Calculations on Hf0.75Zr0.25O2:Ga (Pca2₁, 12.5% cation-site substitution, 3.12% of O sites vacant for charge balance) (fully relaxed Hf21Zr7Ga4O62 supercell, one special quasi-random structure) with HSE06 (remark: the polar phase is strongly distorted) yield a mean static k value at fixed strain of 23.1, an εaa(0) at fixed strain, a being the long axis of 19.0, a clamped static relative permittivity along b of 24.0 and an ε33^S (static, polar axis c) of 26.2.
Calculations on Pca21-phase ZrO2 doped with 3.12% La and 3.12% Sc (cation-site basis) and containing 1.56% compensating O vacancies (O-site basis) (fully relaxed Zr30LaScO63 supercell, one special quasi-random structure) with LDA yield a mean static k value at fixed strain of 25.1, an εaa(0) at fixed strain, a being the long axis of 21.7, a clamped static relative permittivity along b of 26.3 and an ε33^S (static, polar axis c) of 27.4.
With HSE06, we obtain for La,P-codoped polar orthorhombic Hf0.5Zr0.5O2 (Pca2₁) with 3.12% La and 3.12% P on the cation sites (fully relaxed Hf15Zr15LaPO64 supercell, one special quasi-random structure) a mean static k value at fixed strain of 24.0, an εaa(0) at fixed strain, a being the long axis of 20.2, a clamped static relative permittivity along b of 25.6 and an ε33^S (static, polar axis c) of 26.3.
Calculations on tetragonal (P42/nmc) Hf0.5Zr0.5O2 with Sc on 12.5% of the cation sites and Mo on 6.25% of the cation sites (stress-free, one quasi-random Hf13Zr13Sc4Mo2O64 cell) with r2SCAN+rVV10 (remark: this method missed its lab check) yield a mean static k value at fixed strain of 41.6, a minimum principal value of the static relative permittivity tensor at fixed strain of 23.1, an intermediate principal value of the clamped static dielectric tensor of 43.4 and a largest principal static dielectric constant at fixed strain of 58.2.
Calculations on MgO in the rock-salt structure with Be occupying 6 of the 16 Mg sites in the cell (most stable configuration found, fully relaxed, P1 symmetry, pseudocubic a ≤ b ≤ c, clamped single-domain values at 0 K) with PBEsol (remark: the same calculation in r2SCAN+rVV10 missed its lab check; the rock-salt cell is probably only metastable; the rock-salt cell is far from its ideal form; r2SCAN+rVV10 misses the rise in permittivity seen in real (Be,Mg)O films) yield an isotropic average of the static dielectric tensor of 13.0 and a static permittivity εc of 24.4.
With r2SCAN+rVV10 with PBEsol's Born charges and ε∞, we obtain for rock-salt CaO with 1 Ba for Ca in 16 formula units (stress-free, space group Im-3m, pseudocubic axes a ≤ b ≤ c, single domain at 0 K and fixed strain) (remark: this method missed its lab check) an isotropic average of the static dielectric tensor of 17.2, a static εr (E ∥ a) of 17.2, a b-axis static dielectric constant of 17.2 and a static permittivity εc of 17.2.
Calculations on ZrO2:(Y,Cl) in the polar Pca2₁ phase, 6.25% cation-site Y and 3.12% anion-site Cl (fully relaxed Zr30Y2O62Cl2 supercell, one special quasi-random structure) with r2SCAN+rVV10 yield a mean static k value at fixed strain of 25.9, an εaa(0) at fixed strain, a being the long axis of 22.2, a clamped static relative permittivity along b of 27.2 and an ε33^S (static, polar axis c) of 28.2.
With LDA, we obtain for a SrTiO3/BaZrO3 superlattice (perovskite structure, (111) orientation) (superlattice of 2 and 2 alternating cation planes, stress-free, P1, pseudocubic a ≤ b ≤ c, clamped single domain at 0 K) (remark: the same calculation in r2SCAN+rVV10 missed its lab check; functionals disagree on how polar it is; the cell is polar, so this may be a frozen ferroelectric's response; omits the quantum motion that keeps real SrTiO3 non-polar) an isotropic average of the static dielectric tensor of 170, an out-of-plane εs of 96.8, a static εr (E ∥ a) of 188, a b-axis static dielectric constant of 188 and a static permittivity εc of 134.
With PBEsol, we obtain for perovskite BaZrO3 with 4 Zr replaced by Hf in a supercell of 8 formula units (one stress-free quasi-random supercell, space group: P2/m, pseudocubic axes: a ≤ b ≤ c, single domain, temperature: 0 K, strain: fixed) (remark: the same calculation in r2SCAN+rVV10 missed its lab check; its symmetry isn't settled) an isotropic average of the static dielectric tensor of 48.5, a static εr (E ∥ a) of 49.2, a b-axis static dielectric constant of 49.3 and a static permittivity εc of 47.1.
With r2SCAN+rVV10 with PBEsol's Born charges and ε∞, we obtain for perovskite BaZrO3 with 2 Y for Zr and 1 O vacancy in 8 formula units (lowest arrangement found, stress-free, space group Pmm2, pseudocubic axes a ≤ b ≤ c, single domain at 0 K and fixed strain) (remark: this method missed its lab check; the cell is polar, so this may be a frozen ferroelectric's response) an isotropic average of the static dielectric tensor of 40.3, a static εr (E ∥ a) of 44.2, a b-axis static dielectric constant of 38.0 and a static permittivity εc of 38.8.
With HSE06, we obtain for tetragonal (P42/nmc) ZrO2 with Eu on 6.25% of the cation sites and compensating vacancies on 1.56% of the O sites (stress-free, one quasi-random Zr30Eu2O63 cell) (remark: the same calculation in r2SCAN+rVV10 missed its lab check) a mean static k value at fixed strain of 45.0, a minimum principal value of the static relative permittivity tensor at fixed strain of 21.4, an intermediate principal value of the clamped static dielectric tensor of 56.0 and a largest principal static dielectric constant at fixed strain of 57.6.
With r2SCAN+rVV10, we obtain for t-phase HfO2 (P42/nmc) with 18.8% Ho (cation-site basis) and 4.69% compensating O vacancies (O-site basis) (fully relaxed Hf26Ho6O61 supercell, one special quasi-random structure) (remark: this method missed its lab check; the tetragonal cell is distorted, and is tetragonal only on average; linear only in small fields; nearer to cubic than to tetragonal) a mean static k value at fixed strain of 28.8, a minimum principal value of the static relative permittivity tensor at fixed strain of 24.9, an intermediate principal value of the clamped static dielectric tensor of 26.2 and a largest principal static dielectric constant at fixed strain of 35.3.